| compound | case | theory | remark | result |
|---|---|---|---|---|
| fluorine incorporated in place of oxygen in an amorphous In-Ga-O network (In-to-Ga ratio of 1 to 5) | at an O site with original Ga–O bond lengths of 1.84, 1.84 and 1.92 Å | HSE06 (relaxed in HSE06) | a learned potential made the glass; not checked against measurements; one site in one model | reaction energy ΔE for V_O (charge 0) + ½F₂ → filled site (charge +1) with EF at the conduction band minimum (negative if favourable) -3.37 eV; reaction energy ΔE for V_O (charge +2) + ½F₂ → filled site (charge +1) with EF at the conduction band minimum (negative if favourable) -5.13 eV |
| As_Al in CuAl₂(001) (θ phase, Al termination, depth 2.3 Å) | - | BEEF-vdW on rescaled rev-vdW-DF2 geometries | the same calculation in rev-vdW-DF2 missed its lab check on pure metals; metastable, as the impurity lies lower away from the site | E_form(As_Al) with respect to AsH₃(g) − 3/2 H₂(g) and solid Al -0.06 eV; energy of segregation from the corresponding site 4.7 Å deep to this site (negative if favorable) 0.05 eV |
| Si0.5Ge0.5(100)-(2×1), with one H on each dimer atom | etch step (*Ge)2(*SiH)GeH + OH(g) → (*Ge)2(*SiH)Ge• + H2O(g) (OH• taking H), 1.22 nm² cell | r²SCAN+rVV10 | its k-points omit Γ, so the gap may be too wide; one random arrangement of the alloy | calculated HOMO–LUMO gap of the thin slab before the step, including surface states 1.68 eV |
| O2 adsorbed on Rh(211) precovered with 16.9 O per nm² | 1.07 nm² cell | optB88-vdW//rev-vdW-DF2 | the same calculation in rev-vdW-DF2 missed its lab check on clean surfaces; the surface itself rearranges; the layer rearranges into a higher form than its reference, and a lower one may exist; an adsorbed state may be short-lived; it may split as it lands; the layer has a lower arrangement that the search missed; may include a further rebuilding of the surface; the layer is metastable | coverage-induced change in adsorption energy from the clean surface (positive if weaker) 0.38 eV |
| La–Si co-doped polar o-phase Hf₀.₅Zr₀.₅O₂ (Pca2_1) with La on 6.25% and Si on 3.12% of cation sites, compensated by vacancies on 1.56% of O sites | relaxed lattice parameters and positions (zero stress), one Zr₁₅Hf₁₄La₂SiO₆₃ SQS, no configurational averaging | r²SCAN+rVV10 | not checked against measurements | Hill-averaged bulk modulus 198 GPa; polycrystalline shear modulus in the Hill approximation 93 GPa |
| gaseous SiCl3Br | name: bromotrichlorosilane | binary-encounter-Bethe (BEB) theory on Hartree-Fock orbitals with an ωB97M-V threshold | not checked against measurements | Maxwellian electron-impact ionization rate coefficient at Te = 2 eV 2.2e-16 m³/s; Maxwellian electron-impact ionization rate coefficient at Te = 3 eV 2.3e-15 m³/s; Maxwellian electron-impact ionization rate coefficient at Te = 5 eV 1.8e-14 m³/s; Maxwellian electron-impact ionization rate coefficient at Te = 10 eV 1e-13 m³/s |
| polar Pca2₁ phase of Hf₀.₅Zr₀.₅O₂ with 6.25 cat.% Gd and compensating vacancies on 1.56% of O sites | polar-phase (111) in-plane lattice, ε∥ = -3%, this phase in its lowest-energy epitaxial orientation, single quasirandom Hf₁₅Zr₁₅Gd₂O₆₃ supercell | LDA | not checked against measurements | film energy relative to the polar orthorhombic phase (Pca2_1) film -1.0 meV per formula unit |
| OH adsorbed on amorphous Al2O3 with 7.2 OH per nm² | coverage 0.90 per nm², reacted: OH2 (with H from the surface, on Al) | r²SCAN+rVV10 | not checked against measurements; one small patch, and a learned potential made the glass; the surface is metastable, as it has a lower form; other products may be lower | E_ads for reactive adsorption from the gas phase (negative if exothermic) -1.53 eV |
| CO adsorbed on the hydroxylated anatase TiO₂ (001) surface (4.7 terminal OH nm⁻²) | molecular adsorption, coverage 0.78 nm⁻² | ωB97M-V//r²SCAN+rVV10 | not checked against measurements; the real surface's reconstruction is left out | adsorption energy (negative if bound) -0.23 eV |
| diamond (Fd-3m) with B on 1.56% of the C sites (2.8×10²¹ cm⁻³) | periodic array of neutral dopants, at the undoped r2SCAN lattice, no spin-orbit coupling | LAK on r²SCAN geometries | not checked against measurements | hole Fermi energy (Ev − EF) with the acceptors replaced by host atoms and their holes compensated by jellium 0.540 eV |
| amorphous In-Ga oxide (In:Ga = 3:1) | In atom (bonded to 6 O at 2.10 to 2.50 Å), defect-free, quenched sample 3 | r²SCAN with semicore states | such values missed their lab check, which had only other elements; a learned potential made the glass | quadrupole coupling constant C_Q of ¹¹⁵In -191 MHz |
| CCN(ads) → C2(ads) + N(ads) on Si-terminated IrSi(011) (axes b < a < c) | - | optB88-vdW//rev-vdW-DF2 | not checked against measurements | reaction energy with each species adsorbed separately 1.29 eV |